Simulation summary

crystal  case  method  result
[Al(C₄H₂O₄)(H₂O)₄]⁺(aq)  octahedral, singlet, ligand bound by 2 carboxyl O; ligand, in any protonation state: maleate  B3LYP-D4/C-PCM with no outer waters  r(Al–O_carboxyl) 1.820 Å; r_min(Al–O_water) 1.942 Å; longest Al–OH2 bond length 1.952 Å
aqueous [Al(C2H4NO2)(OH)(H2O)3]⁺  octahedral, singlet, ligand bound by 1 amine N and 1 carboxyl O; ligand, in any protonation state: glycinate  B3LYP-D4/C-PCM with no outer waters  r(Al–O_carboxyl) 1.875 Å; Al–N(amine) distance 2.022 Å; Al–O(hydroxide) bond distance 1.772 Å; r_min(Al–O_water) 1.965 Å; longest Al–OH2 bond length 1.990 Å